Calculated properties

transition-state theory on ωB97M-V//r²SCAN+rVV10 gives the reaction OMe* + RuO4 → RuO4(OMe)* (bound by one of its O in the place of that OMe) on alpha-cristobalite SiO2(101) with 4.9 surface OCH3 sites/nm² (1.63 nm² supercell, gas pressure 10 Pa) (remark: r2SCAN+rVV10 missed its lab check on sticking probabilities; with estimated vibrations) a log k (base 10, k in s⁻¹) for the surface reaction from the adsorbed state at 250 °C of -3.0.
transition-state theory on rev-vdW-DF2//r²SCAN+rVV10 gives the reaction [C5H7N2]* + Ru(tmm)(CO)3 → [C5H7N2]Ru(tmm)(CO)2* + CO (Ru(tmm)(CO)3 = tricarbonyl(trimethylenemethane)ruthenium) at a full inhibitor layer of 1,3-dimethylimidazol-2-ylidene (bound by IMe → C5H7N2* + ½ H2; 3.4 per nm²), less one molecule per cell, on pristine Cu(111) (1.48 nm² supercell, gas pressure 10 Pa) (remark: not checked against measurements; from a constrained structure, not a true saddle; with estimated vibrations) a log k (base 10, k in s⁻¹) for the surface reaction from the adsorbed state at 250 °C of -18.8.